crystal	system	theory	remark	dissociation energy at 0 K [eV]
gas-phase dissociation W(CO)5(NCMe)⁺ → W(CO)4(NCMe) + CO⁺	NCMe: acetonitrile	ωB97M-V//ωB97X-D3(BJ)	not checked against measurements; far from the other functionals	9.01